Simulation summary

PET-MAD-S 1.6 (machine-learned potential) predicts that K<sub>2</sub>LiVS<sub>4</sub> (space group Fddd, no. 70) (+2% biaxial strain in the (001) plane, other dimensions held) has a strain energy of 2.684 meV per atom and an avg. in-plane stress (+ = tension) of 0.792 GPa. r2SCAN gives MoCrO6 (space group Amm2) (+3.6% biaxial strain in the (001) plane) an orientationally averaged effective hole mass (harmonic average) of 1.556 mₑ. PBE gives ordered Ga<sub>0.4</sub>Al<sub>0.6</sub>P<sub>0.6</sub>As<sub>0.4</sub> (space group Imm2, no. 44) a mean atomic volume of 21.9 Å^3/atom. PBEsol gives SrCaNi4As4 (space group C2/m) (+3% uniaxial strain along [100]) an electronic DOS in a window of about ±0.2 eV centered on the Fermi energy of 0.562 states/eV per atom, a strain energy of 4.451 meV per atom and a σ (uniaxial, tension positive) of 2.702 GPa. PET-OMat-S+D3(BJ) (machine-learned potential) predicts that HfTi3O8 (space group Fmm2) (at 3 GPa) has a mean atomic volume of 25.7 Å^3/atom. RPBE gives Cd2LiGe (space group F-43m) (on the lattice of Mg2LiGe) an electronic DOS in a window of about ±0.2 eV centered on the Fermi energy of 0.385 states/eV per atom and an average electron speed at the Fermi level of 9.412 10⁵ m/s. HSEsol predicts that Sr<sub>2</sub>FeBiO<sub>6</sub> (space group P4/mmm, no. 123) has a theoretical bandgap of 0.00 eV. PBEsol predicts that MnHg<sub>2</sub>Sn<sub>2</sub> (space group Fmmm, no. 69) has a heat of formation of 0.06 eV per atom. PET-MAD-S 1.6 (machine-learned potential) predicts that ordered GeSSe<sub>0.25</sub>Te<sub>0.75</sub> (space group R3m, no. 160) has a Voigt–Reuss–Hill shear modulus of 12.28 GPa, a VRH Young's modulus of 32.83 GPa, an elastic modulus C<sub>11</sub> of 62.61 GPa, an elastic modulus C<sub>12</sub> of 43.80 GPa, an elastic modulus C<sub>13</sub> of 18.47 GPa and an elastic modulus C<sub>33</sub> of 38.22 GPa. optB88-vdW predicts that AlAg (space group C2/m, no. 12) (+1% biaxial strain in the (100) plane, other dimensions held) has a theoretical bandgap of 0.00 eV. RPBE gives trigonal dilithium hexafluorozirconate (-1% biaxial strain in the (0001) plane) (remark: doubtful) an orientationally averaged effective hole mass (harmonic average) of 4.238 mₑ. PET-OMat-S (machine-learned potential) predicts that Ag2ZnHgAs2S6 (space group P1) has a heat of formation of -0.22 eV per atom. r2SCAN predicts that WTaCN (space group Pm, no. 6) (+3% biaxial strain in the (001) plane) has a longest W bond length in the first coordination shell of 2.296 Å and a strain along the (001) plane normal of -1.356 %. MACE-MPA-0 (machine-learned potential) gives Be<sub>3</sub>CdO<sub>4</sub> (space group I-42m, no. 121) (on the lattice of Be3ZnO4) a Voigt–Reuss–Hill shear modulus of 83.69 GPa, a VRH Young's modulus of 225.2 GPa, an elastic modulus C<sub>11</sub> of 337.3 GPa, an elastic modulus C<sub>12</sub> of 225.7 GPa, an elastic modulus C<sub>13</sub> of 203.6 GPa and an elastic modulus C<sub>33</sub> of 273.4 GPa. PBE+D3(BJ) gives a two-dimensional structure of SnCuO<sub>2</sub> (-1.2% uniaxial strain in its plane, at right angles to a shortest lattice vector) (remark: doubtful) a work function φ of 5.00 eV. PBEsol gives PtAgCuAl (space group Pmmm) a mean atomic volume of 14.2 Å^3/atom.